{"compound": "monoclinic MoSeTe", "space_group": "P21/m", "system": "2D slab, 2L", "method": "DFT (PBE)", "density of states within about 0.2 eV of the Fermi level [states/eV per atom]": 0.335}
{"compound": "orthorhombic Mo2W2ScHf", "space_group": "Imm2", "method": "optB88-vdW", "energy of formation [eV per atom]": -0.09}
{"compound": "(11-20) rhombohedral In2CS surface", "space_group": "R3m", "system": "d_slab = 9.6 Å", "method": "PBE0", "electron affinity [eV]": 3.92}
{"compound": "(101) tetragonal ordered Hf0.2Zr0.8O2 surface", "space_group": "I4/m", "system": "d_slab = 8.5 Å", "method": "PBE0@PBE", "theoretical band gap [eV]": 6.52}
{"compound": "Ta5NbN6", "space_group": "P-62m", "system": "(10-10) surface, 13.5 Å film", "method": "DFT (PBEsol)", "surface energy [J/m²]": 3.54}
{"compound": "monoclinic Pt2SnS3Se3", "space_group": "Cm", "system": "2D slab, 1-layer-thick film", "method": "DFT-LDA", "cleavage energy [J/m²]": 0.36}
{"compound": "orthorhombic ordered W0.5Mo0.5Te2", "space_group": "Pmn21", "system": "2D slab, 1-layer-thick film", "method": "DFT (PBE)", "density of states within about 0.2 eV of the Fermi level [states/eV per atom]": 0.194}
{"compound": "WMo3Se2Te6", "space_group": "P3m1", "system": "Fe substituting for W, 1 in 4", "method": "r2SCAN+rVV10", "remark": "doubtful: the moment doesn't fit the electron count, so bands are partly filled on this k-mesh", "net spin moment of the cell [μB]": 2.222, "largest spin moment on one atom [μB]": 2.957}
{"compound": "L12 MnZn3", "space_group": "Pm-3m", "system": "(111) surface, 4.4 Å film", "method": "DFT (PBE)", "remark": "not the ground state", "mean distance to the nearest neighbour [Å]": 2.598, "distance between the film's outermost nuclei [Å]": 2.629, "shortest distance between two atoms [Å]": 2.596}
{"compound": "tetragonal Sn2Au4K", "space_group": "I4/mcm", "system": "Rb-for-K substitution, 1 out of 4", "method": "DFT (PBE)", "remark": "doubtful", "substitution energy [eV]": 0.10}
{"compound": "orthorhombic InScGa2N4", "space_group": "Pmmm", "method": "SevenNet-0 (machine-learned potential)", "volume [Å³ per atom]": 11.2}
{"compound": "BC17", "system": "sheet", "method": "hybrid DFT (HSE06)", "remark": "doubtful", "largest spin moment on one atom [μB]": 0.000}
{"compound": "cubic Zn4Li4As3P", "space_group": "P-43m", "system": "Ag-for-Zn substitution, 1 out of 8", "method": "PET-MAD-S 1.6 (machine-learned potential)", "substitution energy [eV]": 1.07}
{"compound": "trigonal AlIn2AsSb2", "space_group": "P3m1", "system": "Ge-for-In substitution (next to 1 As and 3 Sb), biaxially strained by +2% in the ordered crystal's own (0001) plane, 1 out of 8", "method": "DFT-LDA", "remark": "doubtful", "substitution energy [eV]": 0.80}
{"compound": "orthorhombic ordered Sn0.125Si0.375Ge0.5", "space_group": "Amm2", "system": "biaxially strained by -2% in the (001) plane", "method": "DFT (PBE)", "lattice constant a [Å]": 3.979, "lattice constant b [Å]": 7.976, "lattice constant c [Å]": 11.71}
{"compound": "In2Ni3S2 shandite", "system": "neutral interstitial N, 28 atoms per supercell", "method": "DFT (PBE)", "largest shift of a host atom [Å]": 0.388}
{"compound": "Ni3Al4", "space_group": "C2/m", "method": "DFT (PBEsol)", "density of states within about 0.2 eV of the Fermi level [states/eV per atom]": 0.507}
{"compound": "GaAl3As4", "space_group": "P-4m2", "system": "Ni substituting for Ga, 1 in 4", "method": "DFT (PBE)", "remark": "doubtful: the moment doesn't fit the electron count, so bands are partly filled on this k-mesh", "net spin moment of the cell [μB]": 1.592, "largest spin moment on one atom [μB]": 0.702}
{"compound": "(110) NaCl-type LiH surface", "system": "d_slab = 8.5 Å", "method": "hybrid DFT (HSE06)", "theoretical smallest direct gap [eV]": 4.244}
{"compound": "trigonal Hf3SSe5", "space_group": "P3m1", "system": "neutral S-on-Se antisite defect (site 3 of 5), 36 atoms per supercell", "method": "r2SCAN+D3(BJ)", "mean outward shift of the defect site's first shell of neighbours [Å]": -0.026, "largest shift of a host atom [Å]": 0.027}
{"compound": "orthorhombic ordered Cd0.8Zn0.2Te", "space_group": "Imm2", "method": "MACE-MPA-0 (machine-learned potential)", "lowest optical phonon at the zone centre (negative if imaginary) [cm⁻¹]": 28.80}
{"compound": "Pb3STe2", "space_group": "Fmmm", "method": "DFT (PBEsol)", "volume [Å³ per atom]": 31.0}
{"compound": "α-quartz GeO2", "space_group": "P3121", "system": "(0001) surface, 7.5 Å film", "method": "DFT (PBE)", "remark": "doubtful: it includes the strain energy of another functional's geometry", "surface energy [J/m²]": 0.93}
{"compound": "(100) monoclinic In3Sc2YN6 surface", "space_group": "C2/m", "system": "d_slab = 20.9 Å", "method": "DFT (PBEsol)", "electron affinity [eV]": 2.97}